First-principles data

BaPt2Sb2 (C2/m) | HSE03 | density of states within about 0.4 eV of the Fermi energy: 0.447 states/eV per atom
rhombohedral sodium indium bismuth iodide Na2InBiI6 (R3, No. 146), neutral In_{Na} center (site 1 of 2), vs. pure elements, 40 atoms/cell | TM (remark: doubtful: it includes the strain energy of another functional's geometry) | defect formation enthalpy ΔH$_f$: 2.09 eV